Calculated properties

orthorhombic CuY3S2 in Immm, #71; r2SCAN meta-GGA; mean interband ε2 from 800 to 2500 nm 17
RhAuZn2 in I4/mmm; r2SCAN meta-GGA; mean interband ε2 from 800 to 2500 nm 16
Ca2PtAuAl4 in Amm2; r2SCAN meta-GGA; mean interband ε2 from 800 to 2500 nm 27
Pt6SnTe2 in I4mm; r2SCAN meta-GGA; mean interband ε2 from 800 to 2500 nm 40
monoclinic Ga2Zn3Ag8 in C2/m, #12; r2SCAN meta-GGA; mean interband ε2 from 800 to 2500 nm 53
orthorhombic Sn4RhNiCa2 in Amm2, #38; r2SCAN meta-GGA; mean interband ε2 from 800 to 2500 nm 24
hexagonal CuCeSi in P6_3/mmc, #194; r2SCAN meta-GGA; mean interband ε2 from 800 to 2500 nm 25
tetragonal HfY4As5 in I4/m, #87; r2SCAN meta-GGA; mean interband ε2 from 800 to 2500 nm 3.9